formula, system, functional, remark, In 3d BE shift vs. mean In BE of the defect-free film [eV]
amorphous InGaZnO₄ (a-InGaZnO₄), "In atom (with a share of the trapped electrons; neighbours O at 2.08, 2.13 and 2.15 Å; nearest metal Ga at 2.66 Å; 4.68 Å from the defect) at interstitial H (charge -1; as a hydroxyl; nearest metals Zn at 2.4 Å, Zn at 2.4 Å, Zn at 2.5 Å, In at 2.7 Å and Ga at 2.8 Å)", r²SCAN ΔSCF, "not checked against measurements; a learned potential made the glass; metals trap two of the electrons, and in HSE06 such forms are almost never as stable as charge +1; includes a lasting rearrangement of the glass; without the cell's charged background, about 0.2 eV higher per unit of positive charge", -0.24